DFT results

We ran r2SCAN+SOC on Ge incorporated on the Al sublattice in ZrNbAlC [P-3m1, no. 164] (1-in-8 replacement) and found that its density of states within about 0.4 eV of the Fermi energy is 0.361 states/eV per atom.

We ran DFT (r2SCAN) on Ge incorporated on the Si sublattice in Co2ZrSi2 [I4/mmm, no. 139] (1-in-10 replacement) and found that its density of states within about 0.4 eV of the Fermi energy is 0.502 states/eV per atom.

We ran HISS on a neutral Ta-site vacancy in TaNb2W4Mo [Pmmm, no. 47] (32-site supercell) and found that its density of states within about 0.4 eV of the Fermi energy is 0.482 states/eV per atom.

When La2Ag2SiSn [P3m1, no. 156] is calculated with hybrid DFT (HSE06), the density of states within about 0.4 eV of the Fermi energy is 0.175 states/eV per atom.